First-principles data

## Cu2 Hf1 Zr3 in P4mm
DFT (PBEsol) results
lowest optical phonon at the zone centre (negative if imaginary): 72.12 cm⁻¹

## HgZn4Te5 in I-4m2, at 2 GPa
Stillinger-Weber (force field) results
lowest optical phonon at the zone centre (negative if imaginary): 36.99 cm⁻¹